Simulation summary

Task: estimate the DFT (r2SCAN) result for an O atom (bonded to 3 In and 1 Zn; 3.36 Å from the defect) at an O vacancy (charge +2; the missing O was bonded to 2 In and 1 Ga; nearest metals Ga at 2.1 Å, In at 2.2 Å, In at 2.3 Å, In at 3.1 Å and Zn at 3.4 Å) in amorphous 3:1:1 indium-gallium-zinc oxide (remark: not checked against measurements; a learned potential made the glass; without the cell's charged background, about 0.2 eV higher per unit of positive charge; with the core hole its sign may differ).
Answer: initial-state O 1s binding-energy shift (relative to its element's mean in the defect-free film) -0.07 eV and initial-state O 1s binding-energy shift (relative to the same atom without the defect) -0.02 eV

Task: estimate the DFT (r2SCAN) result for an O atom (bonded to 3 Ga and 1 Zn; 2.77 Å from the defect) at an O vacancy (charge 0; the missing O was bonded to 3 Ga; nearest metals Ga at 1.4 Å, Ga at 1.6 Å, Ga at 2.0 Å, Ga at 2.8 Å and Zn at 3.1 Å) in amorphous Ga-Zn-O with Ga:Zn = 5:1 (remark: not checked against measurements; a learned potential made the glass; with the core hole its sign may differ).
Answer: initial-state O 1s binding-energy shift (relative to its element's mean in the defect-free film) 0.59 eV and initial-state O 1s binding-energy shift (relative to the same atom without the defect) 0.07 eV

Task: estimate the DFT (r2SCAN) result for an O atom (bonded to 3 In and 1 Zn; 3.12 Å from the defect) at interstitial H (charge +1; as a hydroxyl; nearest metals Zn at 2.5 Å, In at 2.6 Å, Zn at 2.7 Å, Ga at 2.9 Å and Zn at 2.9 Å) in amorphous 2:1:1 indium-gallium-zinc oxide (remark: not checked against measurements; a learned potential made the glass; includes a lasting rearrangement of the glass; without the cell's charged background, about 0.2 eV higher per unit of positive charge; with the core hole its sign may differ).
Answer: initial-state O 1s binding-energy shift (relative to its element's mean in the defect-free film) 0.15 eV and initial-state O 1s binding-energy shift (relative to the same atom without the defect) 0.16 eV

Q: What does DFT (r2SCAN) give for an O atom (bonded to 5 Zn; 3.91 Å from the defect) at interstitial H (charge -1; as a hydroxyl; nearest metals Zn at 2.3 Å, Zn at 2.5 Å, Zn at 2.7 Å, In at 2.7 Å and In at 2.7 Å) in amorphous In-Zn-O with In:Zn = 1:3 (remark: not checked against measurements; a learned potential made the glass; it may ionize in a larger cell; metals trap two of the electrons, and in HSE06 such forms are almost never as stable as charge +1; without the cell's charged background, about 0.2 eV higher per unit of positive charge; with the core hole its sign may differ)?
A: The initial-state O 1s binding-energy shift (relative to its element's mean in the defect-free film) is -0.35 eV and the initial-state O 1s binding-energy shift (relative to the same atom without the defect) is -0.08 eV.

Q: What does DFT (r2SCAN) give for an O atom (bonded to 2 Ga and 2 Zn; 2.68 Å from the defect) at interstitial H (charge +1; as a hydroxyl; nearest metals Zn at 2.4 Å, Ga at 2.4 Å, Zn at 2.5 Å, Zn at 2.7 Å and Ga at 2.9 Å) in amorphous Ga-Zn oxide (Ga:Zn = 1:2) (remark: not checked against measurements; a learned potential made the glass; without the cell's charged background, about 0.2 eV higher per unit of positive charge; with the core hole its sign may differ)?
A: The initial-state O 1s binding-energy shift (relative to its element's mean in the defect-free film) is 0.17 eV and the initial-state O 1s binding-energy shift (relative to the same atom without the defect) is -0.05 eV.

Task: estimate the DFT (r2SCAN) result for an O atom (bonded to 1 In and 2 Ga; 3.15 Å from the defect) at interstitial H (charge -1; as H on metal; nearest metals Ga at 1.6 Å, Ga at 1.8 Å, Ga at 2.9 Å, Ga at 3.1 Å and In at 3.2 Å) in amorphous In-Ga oxide (In:Ga = 1:2) (remark: not checked against measurements; a learned potential made the glass; usually not the lowest form at this charge; includes a lasting rearrangement of the glass; without the cell's charged background, about 0.2 eV higher per unit of positive charge; with the core hole its sign may differ).
Answer: initial-state O 1s binding-energy shift (relative to its element's mean in the defect-free film) -0.32 eV and initial-state O 1s binding-energy shift (relative to the same atom without the defect) -0.18 eV

Q: What does DFT (r2SCAN) give for an O atom (bonded to 2 In and 1 Ga; 2.26 Å from the defect) at an O vacancy (charge +2; the missing O was bonded to 1 In, 1 Ga and 2 Zn; nearest metals Zn at 2.1 Å, Zn at 2.3 Å, In at 2.4 Å, Ga at 2.4 Å and Zn at 3.3 Å) in amorphous 2:1:3 indium-gallium-zinc oxide (remark: not checked against measurements; a learned potential made the glass; without the cell's charged background, about 0.2 eV higher per unit of positive charge; with the core hole its sign may differ)?
A: The initial-state O 1s binding-energy shift (relative to its element's mean in the defect-free film) is 0.35 eV and the initial-state O 1s binding-energy shift (relative to the same atom without the defect) is 0.89 eV.

Task: estimate the DFT (r2SCAN) result for an O atom (bonded to 3 Ga; 3.54 Å from the defect) at interstitial H (charge -1; as a hydroxyl; nearest metals Ga at 2.4 Å, Ga at 2.6 Å, Ga at 3.0 Å, Ga at 3.4 Å and Ga at 3.4 Å) in amorphous Ga2O3 (remark: not checked against measurements; a learned potential made the glass; metals trap two of the electrons; includes a lasting rearrangement of the glass; without the cell's charged background, about 0.2 eV higher per unit of positive charge; with the core hole its sign may differ).
Answer: initial-state O 1s binding-energy shift (relative to its element's mean in the defect-free film) 0.02 eV and initial-state O 1s binding-energy shift (relative to the same atom without the defect) -0.03 eV

Q: What does DFT (r2SCAN) give for an O atom (bonded to 3 Ga; 2.88 Å from the defect) at interstitial H (charge -1; as H on metal; nearest metals Ga at 1.7 Å, In at 1.8 Å, Ga at 2.3 Å, In at 2.8 Å and Ga at 3.6 Å) in amorphous In-Ga-O with In:Ga = 1:5 (remark: not checked against measurements; a learned potential made the glass; usually not the lowest form at this charge; without the cell's charged background, about 0.2 eV higher per unit of positive charge; with the core hole its sign may differ)?
A: The initial-state O 1s binding-energy shift (relative to its element's mean in the defect-free film) is 0.33 eV and the initial-state O 1s binding-energy shift (relative to the same atom without the defect) is 0.06 eV.

Q: What does DFT (r2SCAN) give for an O atom (neighbours Ga at 1.81 Å (which has 4 O), Zn at 2.06 Å (3 O), In at 2.44 Å (6 O), In at 2.44 Å (6 O); 3.13 Å from the defect) at an O vacancy with one H 2.1 Å away (charge -1; as H on metal; the missing O was bonded to 3 In and 1 Zn; the metals nearest to the vacant site are Zn at 1.7 Å, In at 1.7 Å, In at 2.1 Å, In at 2.6 Å and Zn at 3.6 Å) in amorphous 2:1:2 indium-gallium-zinc oxide (remark: not checked against measurements; a learned potential made the glass; it may ionize in a larger cell; metals trap two of the electrons, and in HSE06 such forms are almost never as stable as charge +1; without the cell's charged background, about 0.2 eV higher per unit of positive charge; with the core hole its sign may differ)?
A: The initial-state O 1s binding-energy shift (relative to its element's mean in the defect-free film) is 0.20 eV and the initial-state O 1s binding-energy shift (relative to the same atom without the defect) is 0.67 eV.

Q: What does DFT (r2SCAN) give for an O atom (bonded to 1 In and 2 Ga; 3.76 Å from the defect) at an O vacancy holding one H (charge +1; as H on metal; the missing O was bonded to 1 In, 2 Ga and 1 Zn; nearest metals Ga at 1.8 Å, Zn at 2.2 Å, In at 2.4 Å, Ga at 3.1 Å and Zn at 3.5 Å) in amorphous 2:3:1 indium-gallium-zinc oxide (remark: not checked against measurements; a learned potential made the glass; includes a lasting rearrangement of the glass; without the cell's charged background, about 0.2 eV higher per unit of positive charge; with the core hole its sign may differ)?
A: The initial-state O 1s binding-energy shift (relative to its element's mean in the defect-free film) is -0.22 eV and the initial-state O 1s binding-energy shift (relative to the same atom without the defect) is 0.04 eV.

Q: What does DFT (r2SCAN) give for an O atom (bonded to 4 In; 2.60 Å from the defect) at an O vacancy (charge 0; the missing O was bonded to 3 In; nearest metals In at 1.6 Å, In at 2.0 Å, In at 2.4 Å, Zn at 3.1 Å and In at 3.5 Å) in amorphous In-Zn oxide (In:Zn = 2:1) (remark: not checked against measurements; a learned potential made the glass; with the core hole its sign may differ)?
A: The initial-state O 1s binding-energy shift (relative to its element's mean in the defect-free film) is 0.48 eV and the initial-state O 1s binding-energy shift (relative to the same atom without the defect) is 0.53 eV.

Task: estimate the DFT (r2SCAN) result for an O atom (bonded to 2 In, 1 Ga and 1 Zn; 3.40 Å from the defect) at an O vacancy holding two H (charge +2; as one H on metal and a hydroxyl; the missing O was bonded to 4 In; nearest metals In at 2.1 Å, In at 2.3 Å, In at 2.3 Å, In at 2.6 Å and Ga at 3.5 Å) in amorphous 3:1:2 indium-gallium-zinc oxide (remark: not checked against measurements; a learned potential made the glass; without the cell's charged background, about 0.2 eV higher per unit of positive charge; with the core hole its sign may differ).
Answer: initial-state O 1s binding-energy shift (relative to its element's mean in the defect-free film) 0.39 eV and initial-state O 1s binding-energy shift (relative to the same atom without the defect) 0.27 eV

Task: estimate the DFT (r2SCAN) result for an O atom (bonded to 1 In, 1 Ga and 1 Zn; 3.20 Å from the defect) at an O vacancy holding one H (charge +1; as H on metal; the missing O was bonded to 1 In and 2 Ga; nearest metals Ga at 1.9 Å, In at 2.1 Å, Ga at 2.4 Å, Zn at 2.8 Å and In at 3.6 Å) in amorphous 1:2:1 indium-gallium-zinc oxide (remark: not checked against measurements; a learned potential made the glass; without the cell's charged background, about 0.2 eV higher per unit of positive charge; with the core hole its sign may differ).
Answer: initial-state O 1s binding-energy shift (relative to its element's mean in the defect-free film) 0.51 eV and initial-state O 1s binding-energy shift (relative to the same atom without the defect) 0.29 eV

Task: estimate the DFT (r2SCAN) result for an O atom (bonded to 1 Ga and 2 Zn; 2.89 Å from the defect) at an O vacancy (charge 0; the missing O was bonded to 2 Ga and 1 Zn; nearest metals Ga at 1.6 Å, Zn at 1.7 Å, Ga at 2.8 Å, Zn at 3.0 Å and Ga at 3.2 Å) in amorphous Ga-Zn-O with Ga:Zn = 1:1 (remark: not checked against measurements; a learned potential made the glass; with the core hole its sign may differ).
Answer: initial-state O 1s binding-energy shift (relative to its element's mean in the defect-free film) -0.49 eV and initial-state O 1s binding-energy shift (relative to the same atom without the defect) 0.01 eV

Q: What does DFT (r2SCAN) give for an O atom (bonded to 3 In and 1 Zn; 3.23 Å from the defect) at an O vacancy with one H 2.3 Å away (charge -1; as H on metal; the missing O was bonded to 2 In and 2 Zn; the metals nearest to the vacant site are Zn at 1.6 Å, In at 1.8 Å, Zn at 1.9 Å, In at 2.3 Å and Ga at 3.4 Å) in a-InGaZnO4 obtained at a quenching rate of 270 K ps⁻¹ (remark: not checked against measurements; a learned potential made the glass; it may ionize in a larger cell; metals trap two of the electrons, and in HSE06 such forms are almost never as stable as charge +1; without the cell's charged background, about 0.2 eV higher per unit of positive charge; with the core hole its sign may differ)?
A: The initial-state O 1s binding-energy shift (relative to its element's mean in the defect-free film) is -0.07 eV and the initial-state O 1s binding-energy shift (relative to the same atom without the defect) is -0.24 eV.

Task: estimate the DFT (r2SCAN) result for an O atom (bonded to 2 In and 2 Zn; 2.92 Å from the defect) at an O vacancy (charge +2; the missing O was bonded to 1 In, 2 Ga and 1 Zn; nearest metals In at 2.0 Å, Ga at 2.3 Å, Zn at 2.4 Å, Ga at 2.4 Å and In at 2.7 Å) in amorphous 1:3:2 indium-gallium-zinc oxide (remark: not checked against measurements; a learned potential made the glass; includes a lasting rearrangement of the glass; without the cell's charged background, about 0.2 eV higher per unit of positive charge; with the core hole its sign may differ).
Answer: initial-state O 1s binding-energy shift (relative to its element's mean in the defect-free film) -0.09 eV and initial-state O 1s binding-energy shift (relative to the same atom without the defect) 0.43 eV

Task: estimate the DFT (r2SCAN) result for an O atom (neighbours Zn at 1.92 Å (which has 4 O), Zn at 1.96 Å (3 O), Zn at 1.98 Å (3 O), In at 2.20 Å (5 O); 2.82 Å from the defect) at an O vacancy holding two H (charge 0; as two H on metals; the missing O was bonded to 1 Ga and 2 Zn; nearest metals Ga at 1.9 Å, Zn at 1.9 Å, Zn at 2.1 Å, Zn at 3.1 Å and Ga at 3.3 Å) in amorphous 1:1:2 indium-gallium-zinc oxide (remark: not checked against measurements; a learned potential made the glass; with the core hole its sign may differ).
Answer: initial-state O 1s binding-energy shift (relative to its element's mean in the defect-free film) 0.23 eV and initial-state O 1s binding-energy shift (relative to the same atom without the defect) 0.30 eV

Q: What does DFT (r2SCAN) give for an O atom (bonded to 2 In and 2 Zn; 3.08 Å from the defect) at an O vacancy holding one H (charge -1; as H on metal; the missing O was bonded to 2 In, 1 Ga and 1 Zn; nearest metals Ga at 1.8 Å, In at 2.1 Å, In at 2.2 Å, Zn at 2.2 Å and In at 3.5 Å) in amorphous 5:1:3 indium-gallium-zinc oxide (remark: not checked against measurements; a learned potential made the glass; it may ionize in a larger cell; metals trap two of the electrons, and in HSE06 such forms are almost never as stable as charge +1; without the cell's charged background, about 0.2 eV higher per unit of positive charge; with the core hole its sign may differ)?
A: The initial-state O 1s binding-energy shift (relative to its element's mean in the defect-free film) is -0.31 eV and the initial-state O 1s binding-energy shift (relative to the same atom without the defect) is -0.12 eV.

Q: What does DFT (r2SCAN) give for an O atom (bonded to 3 Ga; 2.77 Å from the defect) at an O vacancy holding one H (charge +1; as H on metal; the missing O was bonded to 2 Ga and 1 Zn; nearest metals Ga at 1.6 Å, Zn at 2.4 Å, Ga at 2.4 Å, Ga at 3.1 Å and Ga at 3.1 Å) in amorphous Ga-Zn-O with Ga:Zn = 2:1 (remark: not checked against measurements; a learned potential made the glass; without the cell's charged background, about 0.2 eV higher per unit of positive charge; with the core hole its sign may differ)?
A: The initial-state O 1s binding-energy shift (relative to its element's mean in the defect-free film) is 0.89 eV and the initial-state O 1s binding-energy shift (relative to the same atom without the defect) is 0.19 eV.

Task: estimate the DFT (r2SCAN) result for an O atom (bonded to 1 In and 3 Ga; 2.94 Å from the defect) at an O vacancy (charge 0; the missing O was bonded to 1 In and 2 Ga; nearest metals Ga at 1.8 Å, In at 1.8 Å, Ga at 2.6 Å, Ga at 3.3 Å and Ga at 3.3 Å) in amorphous 1:4:1 indium-gallium-zinc oxide (remark: not checked against measurements; a learned potential made the glass; with the core hole its sign may differ).
Answer: initial-state O 1s binding-energy shift (relative to its element's mean in the defect-free film) 0.00 eV and initial-state O 1s binding-energy shift (relative to the same atom without the defect) 0.02 eV

Q: What does DFT (r2SCAN) give for an O atom (bonded to 4 Zn; 3.58 Å from the defect) at an O vacancy holding two H (charge 0; as two H on metals; the missing O was bonded to 2 Ga and 1 Zn; nearest metals Ga at 1.8 Å, Zn at 2.0 Å, Ga at 2.8 Å, Zn at 3.2 Å and Zn at 3.3 Å) in amorphous Ga-Zn oxide (Ga:Zn = 1:5) (remark: not checked against measurements; a learned potential made the glass; includes a lasting rearrangement of the glass; with the core hole its sign may differ)?
A: The initial-state O 1s binding-energy shift (relative to its element's mean in the defect-free film) is -0.20 eV and the initial-state O 1s binding-energy shift (relative to the same atom without the defect) is -0.04 eV.

Q: What does DFT (r2SCAN) give for an O atom (bonded to 4 In; 3.03 Å from the defect) at an O vacancy holding one H (charge +1; as H on metal; the missing O was bonded to 3 In; nearest metals In at 2.0 Å, In at 2.3 Å, In at 2.3 Å, Zn at 3.0 Å and In at 3.4 Å) in amorphous In-Zn-O with In:Zn = 5:1 (remark: not checked against measurements; a learned potential made the glass; without the cell's charged background, about 0.2 eV higher per unit of positive charge; with the core hole its sign may differ)?
A: The initial-state O 1s binding-energy shift (relative to its element's mean in the defect-free film) is 0.67 eV and the initial-state O 1s binding-energy shift (relative to the same atom without the defect) is 0.20 eV.

Q: What does DFT (r2SCAN) give for an O atom (bonded to 4 Zn; 2.62 Å from the defect) at interstitial H (charge -1; as H on metal; nearest metals Zn at 1.6 Å, In at 1.9 Å, Zn at 2.2 Å, Zn at 3.1 Å and In at 3.2 Å) in amorphous In-Zn-O with In:Zn = 1:5 (remark: not checked against measurements; a learned potential made the glass; usually not the lowest form at this charge; includes a lasting rearrangement of the glass; without the cell's charged background, about 0.2 eV higher per unit of positive charge; with the core hole its sign may differ)?
A: The initial-state O 1s binding-energy shift (relative to its element's mean in the defect-free film) is 0.12 eV and the initial-state O 1s binding-energy shift (relative to the same atom without the defect) is 0.31 eV.